* Al2La3Mg(110) slab in P4/mmm, 7.9 Å film: r²SCAN+SOC density of states within about 0.2 eV of the Fermi level 1.054 states/eV per atom
* Ga2Mg6Sr in P4/mmm, neutral strontium-site vacancy, 36-atom cell, from the pure elements: rev-vdW-DF2 (remark: doubtful: it includes the strain energy of another functional's geometry) formation energy 3.04 eV
* Pd8PtTe6 in Pm, middle pair: OFR2 (remark: doubtful: it includes the strain energy of another functional's geometry) interaction energy of the pair (negative for attraction) -0.006 eV
* Ni2CoTe2 in Ibam: LDA (remark: doubtful: it includes the strain energy of another functional's geometry) formation energy 0.00 eV/atom